Simulation summary

formula & space group & method & result \\
\hline
NaCo(CO3)2 & R-3 & r2SCAN meta-GGA & highest vibration at Γ, without the longitudinal shift 1435 cm⁻¹; frequency of the strongest infrared line 1378 cm⁻¹; share of the strongest infrared line in the strength of all 86 %; strength of the strongest infrared line 8202 km/mol per formula unit; strength per volume of all the infrared lines 98.90 km/mol per Å³ \\
TiO5Se & C2/c & r2SCAN+rVV10 & highest vibration at Γ, without the longitudinal shift 1028 cm⁻¹ \\
LaNi2H4 & Cmmm & r2SCAN meta-GGA & highest vibration at Γ, without the longitudinal shift 1497 cm⁻¹; lowest optical vibration 40 cm⁻¹; frequency of H in step with its own copies 1176 cm⁻¹ \\
Al2Ga2Ca & I4/mmm & r2SCAN meta-GGA & highest vibration at Γ, without the longitudinal shift 299 cm⁻¹; lowest optical vibration 47 cm⁻¹; frequency of Ca in step with its own copies 139 cm⁻¹ \\